Q: What does DFT-r2SCAN give for InGaSTe2 in Cc, No. 9 (remark: doubtful: two programs disagree under PBEsol)?
A: The mean distance from Ga to its nearest neighbour is 2.216 Å.

Task: estimate the MACE-MPA-0+D3(BJ) (machine-learned potential) result for SrZn2TeO6 in R-3, No. 148.
Answer: bulk modulus 103 GPa